First-principles data

NdCoGe [P4/nmm] by r²SCAN => D(E_F) 0.37 per eV per atom
Pd4Ag3Au2 [C2/m] by r²SCAN => D(E_F) 0.33 per eV per atom
AlNiY [Pnma] by r²SCAN => D(E_F) 0.50 per eV per atom
Cd3Th [P63/mmc] by r²SCAN => D(E_F) 0.46 per eV per atom